Calculated properties

H_i defect in amorphous In-Hf-Zn oxide, cation ratio In:Hf:Zn = 3:1:2, charge +1, hydroxyl O bonded to Zn at 2.16 Å and In at 2.26 and 2.27 Å, next O at 2.04 Å from H / r2SCAN (remark: a learned potential made the glass; this method's wavenumbers just missed their lab check) / O-H stretching mode frequency (harmonic) 3546 cm^-1 / length of the O–H bond 0.976 Å / H Bader charge 0.59 e
hydrogen interstitial (H_i) in amorphous In-W oxide with In:W = 5:1, in charge state +1, bonded as H–O(In)3 with O–In distances 2.19, 2.24, 2.35 Å, next O 1.86 Å from H / r2SCAN (remark: a learned potential made the glass; this method's wavenumbers just missed their lab check) / O-H stretching mode frequency (harmonic) 3505 cm^-1 / length of the O–H bond 0.976 Å / H Bader charge 0.61 e
H_i defect in amorphous In-Ga-Sn oxide, cation ratio In:Ga:Sn = 1:1:1, defect charge +1, hydroxyl bridging Ga and In via its O, with bonds of 1.91 and 2.16 Å respectively, H to next O 1.75 Å / r2SCAN (remark: a learned potential made the glass; this method's wavenumbers just missed their lab check) / O-H stretching mode frequency (harmonic) 3343 cm^-1 / length of the O–H bond 0.983 Å / H Bader charge 0.61 e
interstitial H in amorphous In-Sn oxide (In:Sn = 5:1), charge -1, as a hydroxyl whose O is bonded to In at 2.18 Å, In at 2.32 Å, In at 2.38 Å, with the next O 1.7 Å from H / r2SCAN (remark: a learned potential made the glass; this method's wavenumbers just missed their lab check) / O-H stretching mode frequency (harmonic) 3377 cm^-1 / length of the O–H bond 0.980 Å / H Bader charge 0.59 e
hydrogen interstitial (H_i) in amorphous In-La oxide with In:La = 5:1, charge +1 (hydroxyl), O–In bond lengths 2.10 and 2.29 Å, O–La 2.63 Å, H to next O 1.58 Å / r2SCAN (remark: a learned potential made the glass; this method's wavenumbers just missed their lab check) / O-H stretching mode frequency (harmonic) 2833 cm^-1 / length of the O–H bond 1.008 Å / H Bader charge 0.62 e
hydrogen interstitial (H_i) in amorphous In-Si oxide with In:Si = 14:1, in charge state -1, bonded as H–O(In)3 with O–In distances 2.14, 2.38, 2.63 Å, next O 1.72 Å from H / r2SCAN (remark: a learned potential made the glass; this method's wavenumbers just missed their lab check) / O-H stretching mode frequency (harmonic) 3374 cm^-1 / length of the O–H bond 0.981 Å / H Bader charge 0.58 e
hydrogen interstitial (H_i) in amorphous In-Sc oxide with In:Sc = 5:1, charge +1 (hydroxyl), O–Sc bond lengths 2.14 and 2.20 Å, O–In 2.32 Å, H to next O 1.61 Å / r2SCAN (remark: a learned potential made the glass; this method's wavenumbers just missed their lab check) / O-H stretching mode frequency (harmonic) 2804 cm^-1 / length of the O–H bond 1.011 Å / H Bader charge 0.61 e
hydrogen interstitial (H_i) in amorphous In-Sn oxide with In:Sn = 9:1, charge +1, hydroxyl O bonded to Sn at 2.15 Å and In at 2.16 and 2.34 Å, next O at 1.52 Å from H / r2SCAN (remark: a learned potential made the glass; this method's wavenumbers just missed their lab check) / O-H stretching mode frequency (harmonic) 2505 cm^-1 / length of the O–H bond 1.028 Å / H Bader charge 0.64 e
interstitial hydrogen in amorphous InGaZnO4 quenched at 3 K/ps, charge +1, hydroxyl O bonded to Ga at 1.94 Å and In at 2.29 and 2.62 Å, next O at 2.2 Å from H / r2SCAN (remark: a learned potential made the glass; this method's wavenumbers just missed their lab check) / O-H stretching mode frequency (harmonic) 3639 cm^-1 / length of the O–H bond 0.972 Å / H Bader charge 0.59 e
interstitial H in amorphous In-Sn-Zn oxide (In:Sn:Zn = 4:1:1), charge -1, as a hydroxyl whose O is bonded to In at 2.19 Å, Sn at 2.29 Å, In at 2.55 Å, with the next O 2.42 Å from H / r2SCAN (remark: a learned potential made the glass; this method's wavenumbers just missed their lab check) / O-H stretching mode frequency (harmonic) 3674 cm^-1 / length of the O–H bond 0.970 Å / H Bader charge 0.57 e
hydrogen interstitial (H_i) in amorphous SnO2, charge +1 (hydroxyl), O–Sn bond lengths 2.03 and 2.03 Å, H to next O 1.4 Å / r2SCAN (remark: a learned potential made the glass; this method's wavenumbers just missed their lab check) / O-H stretching mode frequency (harmonic) 2213 cm^-1 / length of the O–H bond 1.045 Å / H Bader charge 0.65 e
hydrogen interstitial (H_i) in amorphous Sn-Zn oxide with Sn:Zn = 1:1, charge +1 (hydroxyl), O–Zn bond lengths 2.04 and 2.19 Å, O–Sn 2.24 Å, H to next O 2.2 Å / r2SCAN (remark: a learned potential made the glass; this method's wavenumbers just missed their lab check) / O-H stretching mode frequency (harmonic) 3654 cm^-1 / length of the O–H bond 0.972 Å / H Bader charge 0.59 e